{"compound": "fcc Fe", "experiment": "C12 122 GPa (fcc, 1428 K), C44 77 GPa (γ (fcc), single crystal, 1428 K, adiabatic, approximate), ordered moment 0.7 μB (γ, for Fe, neutron diffraction); Fe (Im-3m): Poisson's ratio 0.286 (300 K), longitudinal speed of sound 5957 m/s (293 K), transverse speed of sound 3224 m/s (293 K)", "method": "PBE", "remark": "not the ground state", "C12 [GPa]": 151.8, "C44 [GPa]": 187.8, "largest on-site spin moment [μB]": 1.032, "isotropic Poisson ratio (VRH)": 0.228, "vL (polycrystal) [km/s]": 6.822, "aggregate shear-wave velocity VS [km/s]": 4.048}
{"compound": "Co3Fe intermetallic", "space_group": "Pm-3m", "method": "PBE", "C12 [GPa]": 170.2, "C44 [GPa]": 129.3, "largest on-site spin moment [μB]": 2.635, "isotropic Poisson ratio (VRH)": 0.313, "vL (polycrystal) [km/s]": 6.044, "aggregate shear-wave velocity VS [km/s]": 3.155}
{"compound": "L10 NiFe", "experiment": "Fe0.5Ni0.5 (alloy, Fm-3m): ordered moment 2.54 μB (single crystal, for Fe, 300 K, disordered, neutron scattering)", "method": "PBEsol", "C12 [GPa]": 47.84, "C13 [GPa]": 164.4, "C33 [GPa]": 340.2, "C44 [GPa]": 145.9, "largest on-site spin moment [μB]": 2.570, "isotropic Poisson ratio (VRH)": 0.282}
{"compound": "FePt2Au intermetallic", "space_group": "P4/mmm", "method": "PBEsol", "remark": "not the ground state", "C12 [GPa]": 191.9, "C13 [GPa]": 196.7, "C33 [GPa]": 304.8, "C44 [GPa]": 101.4, "largest on-site spin moment [μB]": 3.201, "isotropic Poisson ratio (VRH)": 0.348}